Computed values

| Crystal | Space group | Case | Method | Remark | Defect formation energy [eV] |
|---|---|---|---|---|---|
| Cd3 S2 Se1 | P3m1 | neutral S vacancy (site 4 of 4), 36-atom supercell, referenced to the pure elements | DFT (LDA) | doubtful: it includes the strain energy of another functional's geometry | 3.38 |
| tungstenite (tungsten disulfide) | P6$_3$/mmc | neutral S self-interstitial, supercell of 24 atoms, under sulfur-rich conditions | rev-vdW-DF2 | - | 2.82 |
| magnesium phosphide | P$\bar{3}$m1 | neutral Mg vacancy (4-fold site), supercell of 30 atoms, under magnesium-rich conditions | MS2 | doubtful: it includes the strain energy of another functional's geometry | 3.43 |
| As2 B1 Sc1 | Cm | neutral As vacancy (site 3 of 6), 36-atom supercell, referenced to the pure elements | DFT-PBE | - | 3.42 |
| ScCu2N2I | P-6m2 | neutral Cu vacancy, 24-atom cell, from the pure elements | DFT (LDA) | doubtful: it includes the strain energy of another functional's geometry | 1.20 |
| palladium monotelluride | P4$_2$/m | neutral Te vacancy, supercell of 32 atoms, under tellurium-rich conditions | PET-MAD-S 1.6 (machine-learned potential) | - | 2.74 |
| As3 Ca4 In4 Sb1 | R3m | neutral Sb on the Ca site (site 1 of 2), 24-atom supercell, referenced to the pure elements | PET-OMat-S (machine-learned potential) | - | 2.56 |
| Bi3 Sb3 Se4 Te5 | - | neutral Se on the Te site (site 5 of 5) in a sheet, 30-atom supercell, referenced to the pure elements | LAK | doubtful: it includes the strain energy of another functional's geometry | -0.41 |